{"compound": "ZnMoV2", "space_group": "Immm, No. 71", "method": "PBEsol+DMFT", "largest screened d-shell local moment in the paramagnetic phase [μB]": 0.297, "largest unscreened (instantaneous) d-shell local moment [μB]": 1.946, "mass enhancement m*/m": 1.342}
{"compound": "InCuNiTi", "space_group": "F-43m, No. 216", "method": "PBEsol+DMFT", "largest screened d-shell local moment in the paramagnetic phase [μB]": 0.135, "largest unscreened (instantaneous) d-shell local moment [μB]": 1.656, "mass enhancement m*/m": 1.236}
{"compound": "V2ZrS4Se2", "space_group": "P-3m1, No. 164", "system": "under biaxial strain of -0.75% in the (0001) plane", "method": "PBEsol+DMFT", "largest screened d-shell local moment in the paramagnetic phase [μB]": 0.835, "largest unscreened (instantaneous) d-shell local moment [μB]": 1.949, "mass enhancement m*/m": 1.797}
{"compound": "SnIrNiTi", "space_group": "I-4m2, No. 119", "method": "PBEsol+DMFT", "largest screened d-shell local moment in the paramagnetic phase [μB]": 0.360, "largest unscreened (instantaneous) d-shell local moment [μB]": 1.577, "mass enhancement m*/m": 1.639}